Simulation summary

At the r2SCAN level, a $\mathrm{Na_{Zr}}$ center (site 1 of 2) in rhombohedral TaZr$_{4}$Hf$_{3}$N$_{8}$ (R$\bar{3}$m) (site fraction 1/8) shows a lattice parameter a of 6.413 Å, a c-axis length of 15.74 Å, a doped-site bond distance d$_{avg}$, averaged over the 6 nearest neighbours of 2.376 Å and an atomic volume change ΔΩ/Ω$_{0}$ of -0.054 %.
According to PBEsol, monoclinic AlGa$_{2}$ScN$_{4}$ (Pm) has a lattice parameter a of 5.190 Å, a lattice parameter b of 3.237 Å and a c-axis length of 5.628 Å.